| crystal | symmetry | functional | shear modulus G [GPa] | Young's modulus E [GPa] |
|---|---|---|---|---|
| half-Heusler PtHfGe | - | DFT-r2SCAN | 68 | 179 |
| Ga6LiSi | Cmc21, #36 | r2SCAN+rVV10 | 39 | 96 |
| AgCuDy2 | Fm-3m, #225 | DFT-PBEsol | 36 | 93 |
| Na2(H2O2)(PF6)2 | P-1 | r2SCAN+rVV10 | 10 | 25 |
| Nd4Na5Si4O16F | I-4, #82 | DFT-r2SCAN | 43 | 112 |
| ordered Ba0.5Sr0.5MgZnP2 | P-3m1, #164 | r2SCAN+rVV10 | 45 | 109 |
| SrCrO2 | P4/mmm | r2SCAN+U | 83 | 202 |
| Ba2Zn5O7 | Cmc21 | DFT-r2SCAN | 39 | 103 |